Calculated properties

When BuPO3H2 adsorbed on Si(100)-(2×1), with one OH and one H on each dimer, and every OH on the same side of the row (molecular adsorption, coverage 0.42 nm⁻²) is calculated with r²SCAN+rVV10 (remark: not checked against measurements), the adsorption energy (negative if bound) is -1.19 eV.
When Al on Si's site in 4H-SiC (P63mc) (in its lowest form at each charge) is calculated with r2SCAN (remark: not checked against measurements), the lowest principal value of the elastic dipole (positive if it expands the crystal) (charge 0) is -0.2 eV, the middle principal value of the elastic dipole (positive if it expands the crystal) (charge 0) is 7.5 eV and the highest principal value of the elastic dipole (positive if it expands the crystal) (charge 0) is 7.7 eV.
We ran r2SCAN on amorphous Ga2O3 with one added water molecule (intact or forming two hydroxyl groups) (charge 0, as two hydroxyls, with O bonded to Ga at 1.89 Å, Ga at 1.92 Å, and O bonded to Ga at 1.93 Å, Ga at 2.14 Å) (remark: a learned potential made the glass) and found that its highest harmonic wavenumber of the defect's atoms, with the host held is 3600 cm-1 and its mean Bader charge of that O is -1.33 e.
We ran r2SCAN on wurtzite-structure Al0.75Sc0.25N containing 2.08 at.% calcium and 2.08 at.% silicon relative to total cations (zero stress, one Al34Sc12SiCaN48 special quasirandom structure (SQS)) (remark: the same calculation in HSE06 missed its lab check) and found that its theoretical band gap (counting any defect levels) is 3.8 eV.
When solid Co(acac)(tfac)2 (molecular crystal, space group P212121, 4 formula units per primitive cell) is calculated with rev-vdW-DF2, the mean Co-O bond length is 1.889 Å, the shortest intermolecular O-H contact is 2.28 Å, the shortest intermolecular F-H contact is 2.48 Å and the shortest intermolecular C-H contact is 2.84 Å.
We ran RPBE//rev-vdW-DF2 on the reaction Mo((CH3)3CNH)((CH3)3CN)(NH3)* → Mo((CH3)3CNH2)((CH3)3CN)(NH2)* on Mo/N-terminated β-Mo2N(001) (remark: the program warned about an electronic state; further bonds break past the saddle) and found that its activation barrier from the adsorbed reactant is 1.20 eV.
When CH4/GaN(0001) with OH and H2O on the top-layer Ga atoms in a 3:1 ratio (molecular adsorption, coverage 0.95 nm⁻²) is calculated with ωB97M-V//r²SCAN+rVV10 (remark: not checked against measurements; the slab has an unscreened polarization field; the surface is metastable, as it has a lower form), the adsorption energy (negative if bound) is -0.15 eV.
When an O atom (bonded to 2 In, 1 Ga and 1 Zn at 1.89 to 2.36 Å) in amorphous indium gallium zinc oxide with an atomic ratio of In:Ga:Zn = 2:1:3 (melt-quench model no. 2, without defects) is calculated with r²SCAN with semicore states (remark: such values missed their lab check; a learned potential made the glass), the quadrupole coupling C_Q of ¹⁷O is 2.73 MHz.
When the 8-formula-unit SrTiO3 perovskite supercell with 4 Ca substituted for Sr (one quasi-random cell, (001) film at -2% biaxial strain, space group P42mc) is calculated with PBEsol (remark: not checked against measurements; for one orientation of the dopants), the mean in-plane stress (positive if tensile) is -3.2 GPa.
When the reaction RuH2(PF3)4(g) → Ru(s) + 4 PF3(g) + H2(g) is calculated with ωB97M(2) with measured sublimation enthalpies (remark: the same calculation in ωB97M-V missed its lab check), the reaction enthalpy at 298 K is 2.57 eV.
When the initial uptake of tricarbonyl(cycloheptatriene)molybdenum after the inhibitor ethanol (100 Pa; a layer with a one-molecule gap in each cell wherever it stays) on bare Mo(110) vs. amorphous Si3N4 (4.3 nm⁻² NH2, 4.3 nm⁻² NH) (precursor pressure of 10 Pa) is calculated with transition-state theory on r²SCAN+rVV10 (no better than guessing on published processes) (remark: this method missed its lab check on sticking probabilities; first steps on ideal surfaces, not a film's selectivity; one patch of a glass that a learned potential made; the slab has a lower form; this approach missed its lab check on selectivity; uptake on Mo(110) is rough; uptake on Si3N4 is rough), the log10 of the uptake rate on Mo(110) over that on Si3N4 (150 °C) is -0.1, the log10 of the uptake rate on Mo(110) over that on Si3N4 (250 °C) is -0.5 and the log10 of the uptake rate on Mo(110) over that on Si3N4 (350 °C) is -0.8.
When an O atom (bonded to 1 In, 1 Ga and 2 Zn; 3.85 Å from the defect) at interstitial H (charge +1; as a hydroxyl; nearest metals Ga at 2.4 Å, In at 2.7 Å, Zn at 2.9 Å, In at 2.9 Å and Zn at 3.2 Å) in amorphous InGaZnO4 of low density (4.75 g/cm³) is calculated with r2SCAN (remark: such values missed their lab check; a learned potential made the glass), the quadrupole coupling C_Q of ¹⁷O is 2.76 MHz and the field-gradient asymmetry η is 0.86.
We ran ωB97X-D3(BJ) on gaseous CMe2⁺ (doublet, cation of: dimethylcarbon) and found that its C-C distance (center to ligand) is 1.413 Å and its C-C-C angle (at the central atom) is 143 degrees.
We ran PBE0-D3(BJ)/SMD//B3LYP-D4 on the aqueous cleavage of the Si-Si bond of Si(SiH3)(PH2)(OH)-SiH3 (a cluster model of silicon with phosphorus) by water (associative mechanism, in pure water, 3 extra water molecules treated explicitly) (remark: this method missed its lab check; in ωB97M-V/SMD it lies below a neighboring minimum, so is no barrier from that side) and found that its Gibbs energy of the first transition state relative to the separated reactants (Si-O forms and 2 H transfers, 25 °C) is 88.6 kJ/mol.
When AlH3(N(CH3)3) adsorbed on Al/Ni-terminated NiAl(110) precovered with 1.2 iPr-amd per nm² (1.64 nm² cell, iPr-amd: N,N'-diisopropylacetamidinate) is calculated with rev-vdW-DF2 (remark: this method missed its lab check on clean surfaces), the adsorption energy (negative if bound) is -1.63 eV.
When the aqueous reaction between the HF2⁻ anion and Si(OH)3-CH(SiH3)2 (a cluster analogue of SiC or SiCO) that breaks the Si–C linkage (with 3 extra explicit water molecules and 1 M etchant, via an associative route) is calculated with LC-ωPBE-D3(BJ)/SMD//B3LYP-D4 (remark: this method missed its lab check), the Gibbs energy of the reactant complex relative to the separated reactants (25 °C) is 14.9 kJ/mol, the Gibbs energy of the first transition state relative to the separated reactants (Si-F forms, 25 °C) is 60.6 kJ/mol, the Gibbs energy of the intermediate relative to the separated reactants (adduct, 25 °C) is 44.2 kJ/mol, the Gibbs energy of the second transition state relative to the separated reactants (Si-C breaks and H transfer, 25 °C) is 136.8 kJ/mol and the Gibbs energy of the product complex relative to the separated reactants (25 °C) is -67.0 kJ/mol.
We ran RPBE//rev-vdW-DF2 on the surface step Sc(CH3)Br2* + H* → ScBr2* + CH4* on the Al/Sc-terminated (111) face of Al3Sc (remark: this method puts whole depositions too far uphill) and found that its reaction energy (each species adsorbed separately) is -0.22 eV.
When the electron-induced heterolytic cleavage SnBrI3 → SnI3⁺ + Br⁻ in the gas phase is calculated with CCSD(T)//ωB97X-D3(BJ) (remark: not checked against measurements), the thermochemical threshold energy at 0 K is 7.25 eV.
When the aqueous conversion of [Cd(C6H4O2)(H2O)3] (distorted square pyramidal, singlet, ligand bound by 2 phenolic O) to [Cd(C6H5O2)(OH)(H2O)] (seesaw, singlet, ligand bound by 1 phenolic O and 1 phenolic OH, protonated at coordinated phenolic O) (balanced by liquid water; ligand, in any protonation state: catecholate) is calculated with LC-ωPBE-D3(BJ)/SMD//B3LYP-D4 with no outer waters (remark: not checked against measurements), the standard Gibbs energy change at 25 °C is 8.1 kJ/mol.
We ran optB88-vdW//rev-vdW-DF2 on AlH3(N(CH3)3)* decomposition to AlH3* and N(CH3)3* over Cu(111) (remark: this method puts whole depositions too far uphill) and found that its reaction energy (each species adsorbed separately) is 0.35 eV.
When an O atom (bonded to 2 In and 2 Ga; 2.90 Å from the defect) at an O vacancy holding one H (charge +1; as H on metal; the missing O was bonded to 2 In and 1 Ga; nearest metals Ga at 1.8 Å, In at 2.6 Å, In at 2.6 Å, Ga at 2.9 Å and In at 3.6 Å) in amorphous indium-gallium oxide (3:1 In:Ga) is calculated with r2SCAN (remark: such values missed their lab check; a learned potential made the glass), the quadrupole coupling C_Q of ¹⁷O is -3.07 MHz and the field-gradient asymmetry η is 0.14.
We ran r2SCAN on a primary As recoil in cubic gallium(III) arsenide (F-43m) (E_PKA = 22.6 eV, one run, T = 0 K, 144 atoms, CN = 4 (Ga), initial velocity along [-0.2 -1 -0.57], 29° off the PKA→bonded neighbor vector, impact parameter b = 1.2 Å to Ga 2.1 Å ahead) (remark: not checked against measurements) and found that its energy stored in the relaxed damage is 2.65 eV.
We ran r²SCAN-D4//ωB97X-D3(BJ) on the gas-phase dissociation tBuCOOH → (CH3)3CCO + OH (parent molecule: pivalic acid) (remark: not checked against measurements) and found that its bond dissociation energy at 0 K is 4.48 eV.
When Nb-substituted 2H-MoTe2 (P63/mmc, 12.5% of the Mo sublattice, 1.6×10²¹ dopants/cm³) (ordered uncharged dopants in a bulk layered crystal, r2SCAN+rVV10-optimized lattice of the undoped material, spin-orbit effects ignored) is calculated with HSE06 on r²SCAN+rVV10 geometries (remark: this method missed its lab check; the sampled k-points may miss some valleys), the optical effective mass (undoped host with as many holes in jellium) is 1.23 m_e and the unscreened plasma energy (undoped host with as many holes in jellium) is 1.35 eV.
We ran r2SCAN on Ga-site-doped InGaZnO4 (R3m, Nb/(Nb + Ga) = 6.25 at.%, N_Nb = 7.7×10²⁰ cm⁻³) (crystal with Ga and Zn in separate layers, periodic array of neutral dopants, at the undoped r2SCAN lattice, a competing form, site symmetry m) (remark: not checked against measurements) and found that its energy relative to the preferred form with site symmetry m is 0.01 eV, its mean nearest-neighbor distance of Nb is 1.983 Å, its shortest nearest-neighbor distance of Nb is 1.912 Å, its longest nearest-neighbor distance of Nb is 2.067 Å, its displacement of Nb from the lattice site is 0.08 Å and its magnetic moment per dopant is 0.88 μB.
When the H2O2-induced oxidation in water of the Ge–Sn linkage in a GeH3–SnH3 cluster representing GeSn (3 additional explicit water molecules, 1 M etchant, single-step oxidation) is calculated with r²SCAN-D4/SMD//B3LYP-D4 (remark: this method missed its lab check), the Gibbs energy barrier at 25 °C (largest rise from the reactants or any minimum reached first) is 119.5 kJ/mol and the log10 of the Eyring rate per bond in s⁻¹ (25 °C, 1 mol/L of etchant) is -8.1.
When gaseous MoO2(Me-amd)2⁻ (doublet, rearranged, anion of: bis(N,N'-dimethylacetamidinato)dioxomolybdenum) is calculated with ωB97X-D3(BJ), the zero-point energy is 7.339 eV.
We ran r²SCAN+rVV10//rev-vdW-DF2 on the sublimation HfI4(s) → HfI4(g) (chain structure, space group C2/c, 4 formula units per primitive cell) (remark: the same calculation in rev-vdW-DF2 missed its lab check on differences between like compounds) and found that its static sublimation energy (no vibrations) is 112.0 kJ/mol and its sublimation enthalpy at 298 K is 107.1 kJ/mol.
When an O atom (bonded to 1 In and 3 Zn; 2.52 Å from the defect) at an O vacancy (charge 0; the missing O was bonded to 2 In and 2 Zn; nearest metals Zn at 1.7 Å, In at 1.8 Å, In at 2.5 Å, Zn at 2.6 Å and Zn at 3.5 Å) in amorphous indium gallium zinc oxide with an atomic ratio of In:Ga:Zn = 1:1:2 is calculated with r2SCAN (remark: not checked against measurements; a learned potential made the glass; with the core hole its sign may differ), the initial-state O 1s binding-energy shift (relative to its element's mean in the defect-free film) is 0.16 eV and the initial-state O 1s binding-energy shift (relative to the same atom without the defect) is 0.33 eV.
When the aqueous cleavage of the Si-N bond of Si(NHSiH3)2F-NHSiH3 (a cluster model of silicon nitride) by two HF (3 further explicit waters, etchant at 1 mol/L, its parts already together, associative path) is calculated with r²SCAN-D4/SMD//B3LYP-D4 (remark: this method missed its lab check), the Gibbs energy of the reactant complex relative to the separated reactants (25 °C) is 36.9 kJ/mol, the Gibbs energy of the first transition state relative to the separated reactants (Si-F forms, 25 °C) is 41.9 kJ/mol, the Gibbs energy of the first intermediate relative to the separated reactants (adduct, 25 °C) is -11.2 kJ/mol, the Gibbs energy of the second intermediate relative to the separated reactants (adduct, 25 °C) is -8.8 kJ/mol, the Gibbs energy of the second transition state relative to the separated reactants (Si-N breaks, 25 °C) is 12.0 kJ/mol and the Gibbs energy of the product complex relative to the separated reactants (25 °C) is -64.7 kJ/mol.
We ran HISS on V_O with 2 added H near the a-Al2O3/a-InGaZn4O7 interface (6.4 Å into the a-InGaZn4O7 from interface 1) (remark: one site in one model; the glass itself may hold the carrier; the passivant doesn't stay bonded at the defect; a nearby site is lower; a lower state of another sort isn't counted; includes a wider rearrangement of the stack; the same calculation in HSE06 missed its lab check) and found that its transition level above valence band of amorphous InGaZn4O7 (+4/+2) is 2.45 eV and its transition level above valence band of amorphous InGaZn4O7 (+2/0) is 3.33 eV.
When the gas-phase dissociative ionization e⁻ + ZnMe(iBu) → ZnMe⁺ + iBu + 2 e⁻ is calculated with PBE0-D3(BJ)//ωB97X-D3(BJ) (remark: not checked against measurements), the thermochemical threshold energy at 0 K is 10.15 eV.